Calculated properties

formula & space group & system & theory & remark & result \\
\hline
GeMn2(10-10) & P63/mmc, hexagonal & 3.6 Å slab & r²SCAN & doubtful & work function Φ 4.22 eV \\
Ag3CsF6 & P1, triclinic & substitutional Hg on the Ag site (site 1 of 3), on 1 of 9 sublattice sites & r²SCAN & doubtful: the cells may be in different spin or electronic states, so their differences needn't come from the stated change & substitution energy E_sub -0.71 eV \\
Ba2CrFO3(100) & P4/nmm, tetragonal & 5.9 Å slab & HSE06 & - & largest atomic spin magnetic moment 2.510 Bohr magnetons \\
HoIS & Pmmn, orthorhombic & atomically thin sheet, 1-layer-thick film & r²SCAN+D3(BJ) & - & conduction band minimum below the vacuum level 6.00 eV \\
IrO4Rb4(100) & I4/m, tetragonal & 4.1 Å slab & GGA-PBEsol & not the ground state & surface energy γ 0.40 J/m2 \\
Be2Hf & P6/mmm, hexagonal & substitutional Nb on the Hf site, on 1 of 12 sublattice sites & GGA-PBEsol & - & DOS within ~0.4 eV of E_F 0.558 states/eV per atom \\
Cd3O8Sn2Zn & Imm2, orthorhombic & neutral Cd on the Sn site, 28 atoms per supercell, pure elements as reference & HSE06 & doubtful: it includes the strain energy of another functional's geometry & formation enthalpy 5.89 eV \\
AgCu4 & P4/nmm & - & GGA-PBEsol & - & E_f 0.05 eV/atom \\
CdZn4Se2Te3 & Cm & (010) surface, 6.3 Å film & vdW-DF2 & - & valence band maximum below the vacuum level 5.67 eV \\
LiLuS2 & R-3m & P substituting for S, 1 in 14 & r²SCAN & - & net magnetic moment of the simulation cell (spin only) 1 Bohr magnetons \\
BRuTa & Pmma, orthorhombic & substitutional Hf on the Ta site (11-fold site), on 1 of 12 sublattice sites & r²SCAN & doubtful: the cells may differ in a second way, such as a distortion that only some of them made, so their differences needn't come from the stated change & lattice parameter a 10.85 Å; unit-cell parameter b 3.189 Å; lattice parameter c 6.322 Å; average distance from the dopant site to its 11 nearest neighbors 2.654 Å; ΔV_atom/V_atom 0.463 % \\
GeKLaSe4 & P21, monoclinic & neutral Se vacancy defect (site 1 of 4), 28 atoms per supercell, pure elements as reference & PET-MAD-S 1.6+D3(BJ) (machine-learned potential) & - & formation enthalpy 1.88 eV \\